Calculated properties

* monoclinic HfO2, Mo interstitial (Mo(i)), total magnetic moment 0 μB for q = +6 and 1 μB for q = +5: HISS (remark: an unsure charge correction; the host also self-traps holes; such values missed their lab check) vertical optical transition energy for hole ionization at q = +6 1.51 eV
* β-Ga2O3 (C2/m), C on O's site, on the O site with 3 Ga neighbours at a mean 1.87 Å, net spin 0 μB at charge +2 and 1 μB at charge +1, in a metastable form at charge +2: HSE06 (remark: one charge is never the lowest (negative U); a lower electronic state was found; the host also self-traps holes; such energies were too low in their lab check) vertical optical transition energy for hole ionization at q = +2 3.06 eV